Calculated properties

V_O containing one H in amorphous In_3Si_1Zn_2O_x, sample size 12 (sites that can act as electron traps), Fermi level at EC
functional: DFT-HSE06
remark: a learned potential made the glass; not checked against measurements
percentage of sites with q = +1 as the lowest-energy charge state: 100 %

O vacancy holding one H in amorphous In-Mg oxide (In:Mg = 5:1), sample size 6 (sites that can act as electron traps), Fermi level at EC
functional: HSE06 (relaxed in HSE06)
remark: a learned potential made the glass; not checked against measurements
percentage of sites with q = +1 as the lowest-energy charge state: 100 %